Simulation summary

Formula  Case  Theory  Remark  Hill bulk modulus [GPa]  Hill shear modulus [GPa]
Pca2_1 ZrO₂:Sr with 3.12% Sr on the cation sublattice and 1.56% compensating plus 3.12% uncompensated V_O on the O sublattice  stress-free, one quasi-random Zr31SrO61 cell  r²SCAN  not checked against measurements  192  94
polar orthorhombic (Pca21) HfO₂ with La on 6.25% of the cation sites and P on 6.25% of the cation sites  stress-free, one quasi-random Hf28La2P2O64 cell  r2SCAN+rVV10  not checked against measurements; the polar phase is strongly distorted  181  71
polar orthorhombic (Pca21) ZrO₂ with Mg on 6.25% of the cation sites and Mo on 6.25% of the cation sites  stress-free, one quasi-random Zr28Mg2Mo2O64 cell  HSE  not checked against measurements  151  85
P42/nmc HfO₂ containing 3.12 cation% Al, 3.12 cation% Sc and compensating vacancies on 1.56% of O sites  stress-free, one quasi-random Hf30AlScO63 cell  r2SCAN+rVV10  not checked against measurements; the tetragonal cell is distorted, and is tetragonal only on average  185  77
polar orthorhombic (Pca21) HfO₂ with Mg on 3.12% of the cation sites and Ta on 6.25% of the cation sites  stress-free, one quasi-random Hf29Ta2MgO64 cell  HSE  not checked against measurements  211  115
P21/c ZrO₂ co-doped with 3.12% Sc on the cation sublattice and 1.56% H on the anion sublattice  stress-free, one quasi-random Zr31ScO63H cell  r2SCAN+rVV10  not checked against measurements  177  92
polar orthorhombic (Pca21) HfO₂ with Sc on 12.5% of the cation sites and W on 6.25% of the cation sites  stress-free, one quasi-random Hf26Sc4W2O64 cell  DFT-LDA  not checked against measurements  217  112
polar orthorhombic (Pca21) Hf0.5Zr0.5O2 with Gd on 6.25% of the cation sites, Si on 3.12% of the cation sites and compensating vacancies on 1.56% of the O sites  stress-free, one quasi-random Zr15Hf14Gd2SiO63 cell  HSE  not checked against measurements  192  93
La- and H-doped o-Hf₀.₅Zr₀.₅O₂ (Pca2₁), La on 6.25% of cation sites and H on 3.12% of anion sites  stress-free, one quasi-random Hf15Zr15La2O62H2 cell  r²SCAN  not checked against measurements  199  103
Pca21-phase ZrO₂ doped with 6.25% La and 6.25% Sc (cation-site basis) and containing 3.12% compensating O vacancies (O-site basis)  stress-free, one quasi-random Zr28La2Sc2O62 cell  DFT-LDA  not checked against measurements; a more distorted form of the stress-free polar phase is lower  210  89
polar orthorhombic (Pca21) Hf₀.₇₅Zr₀.₂₅O₂ with Gd on 12.5% of the cation sites and compensating vacancies on 3.12% of the O sites  stress-free, one quasi-random Hf21Zr7Gd4O62 cell  DFT-LDA  not checked against measurements  222  93
polar orthorhombic (Pca21) ZrO₂ with La on 12.5% of the cation sites and Mo on 6.25% of the cation sites  stress-free, one quasi-random Zr26La4Mo2O64 cell  DFT-LDA  not checked against measurements; uncertain, as one strain is very soft  191  78